DFT results

* MnHg3Se4 (P-43m), biaxially strained by +1% in the (111) plane: PBEsol lattice constant a 6.064 Å, density 7.244 g/cm3, ⟨d_NN⟩ 2.563 Å, minimum distance from Mn to its nearest neighbors 2.497 Å, distance from manganese to the furthest atom in its first coordination sphere 2.504 Å, out-of-plane strain normal to (111) -0.973 %
* YSc2Pd3 (P4/mmm): r²SCAN lattice constant a 3.343 Å, c-axis length 10.22 Å, density 7.237 g/cm3, ⟨d_NN⟩ 2.869 Å, minimum distance from Sc to its nearest neighbors 2.820 Å, distance from scandium to the furthest atom in its first coordination sphere 2.876 Å
* In2Ga2NAs3 (P3m1): r²SCAN lattice constant a 3.975 Å, c-axis length 13.22 Å, density 5.579 g/cm3, ⟨d_NN⟩ 2.370 Å
* U4ReOsAl6 (P-3m1): PBEsol lattice constant a 5.215 Å, c-axis length 8.982 Å, density 11.70 g/cm3, ⟨d_NN⟩ 2.762 Å, minimum distance from Os to its nearest neighbors 2.691 Å, distance from osmium to the furthest atom in its first coordination sphere 3.039 Å